{"compound": "gas-phase reaction V(OH)4 → V(OH)3 + OH", "method": "CCSD(T)//PBE0-D3(BJ)", "remark": "not checked against measurements; a large T1 diagnostic", "bond-breaking enthalpy at 298 K [kJ mol⁻¹]": 389.4}
{"compound": "gas-phase dissociative electron attachment e⁻ + PH2(OEt) → PH2 + OEt⁻", "method": "B2GP-PLYP-D3(BJ)//ωB97X-D3(BJ)", "remark": "not checked against measurements", "thermodynamic threshold (T = 0 K) [eV]": 1.73}
{"compound": "InGaZnO4 (indium gallium zinc oxide)", "space_group": "No. 10", "system": "zinc-site lithium (LiZn), cation-ordered supercell, global-minimum configuration found per charge state", "method": "HSEsol", "remark": "the supercell may bias an open shell's anisotropy; not checked against measurements", "rate of change of the formation energy with equibiaxial tensile strain in (001), charge +1, Fermi level at the top of the valence band [meV/%]": 48, "slope of defect formation energy vs. tensile strain, uniaxial stress along [100], charge +1, Fermi level at the valence band edge [meV/%]": 1}
{"compound": "first TS in the aqueous-phase, NH3-promoted hydrolysis of the Si-N bond of silicon nitride modeled as the cluster Si(NH2)2F-NHSiH3", "system": "3 further explicit waters, etchant at 1 mol/L, associative path; at this point: Si-O forms and H transfer", "method": "B3LYP-D4/C-PCM", "Si–N_LG distance (LG: leaving group) [Å]": 1.721, "absolute value of the imaginary frequency [cm^-1]": 119, "forming Si–O bond distance [Å]": 2.405, "angle θ between the incipient bond and the bond to the leaving group (LG) [°]": 84}